Compound	Symmetry	System	Method	Remark	Average distance between the defect N atom and 2 neighboring O atoms [Å]
rhombohedral LaAlO3	R-3c	N on O's site next to a vacancy of Al, charge +1, C1 symmetry	HSE06 at r2SCAN's lattice	-	1.342
ferroelectric orthorhombic HfO2	-	N_O–La_Hf pair, defect charge +2, O site with CN = 3, C1 point symmetry	HSE06 at r2SCAN's lattice	-	1.438
monoclinic ZrO2	-	Y_Zr–N_O pair, defect charge +4, O site with CN = 3, C1 point symmetry	HSE06 at r2SCAN's lattice	the structure may be metastable in r2SCAN	1.244